DFT results

At the DD-RSH-CAM with spin-orbit coupling level, KYP$_2$O$_7$ in P2$_1$/m, #11 shows a computed band gap of 10.0 eV. At the DD-r²SCANH with spin-orbit coupling level, NaTlO2 in R-3m shows a computed band gap of 2.5 eV.